Calculated properties

Within r2SCAN+U, Nb2WO6 (P42/mnm) is found to have a distance to the next valence band of its spin of 0.68 eV.

Within r2SCAN+U, Sr3ZnCoO6 (C2/c) is found to have a distance to the next valence band of its spin of 0.02 eV.

CaCoO3 (P-1) was studied in r2SCAN+U, where its distance to the next valence band of its spin equals 0.04 eV.

CsCr3V2Se8 (C2/m) was studied in r2SCAN, where its distance to the next valence band of its spin equals 0.09 eV.

kutnohorite CaMn(CO3)2 was studied in r2SCAN+U, where its distance to the next valence band of its spin equals 0.00 eV.

SrTiIrO6 (P312) was studied in r2SCAN, where its distance to the next valence band of its spin equals 0.13 eV.

Within r2SCAN, SrRhSbO6 (P312) is found to have a distance to the next valence band of its spin of 0.52 eV.

Within r2SCAN, Na2Li2NpO4 (C2/m) is found to have a distance to the next valence band of its spin of 0.00 eV.

Ni6OF11 (Amm2) was studied in r2SCAN+U, where its distance to the next valence band of its spin equals 0.35 eV.

α-MnTe (P63/mmc) was studied in r2SCAN, where its distance to the next valence band of its spin equals 0.00 eV.

Sr2LaRuO6 (C2/m) was studied in r2SCAN, where its distance to the next valence band of its spin equals 0.06 eV.

Na3CeSb2S6 (C2/m) was studied in r2SCAN, where its distance to the next valence band of its spin equals 1.10 eV and its distance to the valence top of the other spin equals 1.10 eV.

Within r2SCAN, Sr2MgIrO6 (I4/m) is found to have a distance to the next valence band of its spin of 0.29 eV.

EuGeS3 (P-1) was studied in r2SCAN+rVV10, where its distance to the next valence band of its spin equals 0.00 eV and its distance to the valence top of the other spin equals 2.38 eV.

Within r2SCAN, CaCuMg30O32 (P4/mmm) is found to have a distance to the next valence band of its spin of 0.52 eV.

Within r2SCAN+rVV10, Na2PuGeSe4 (P2/m) is found to have a distance to the next valence band of its spin of 0.01 eV.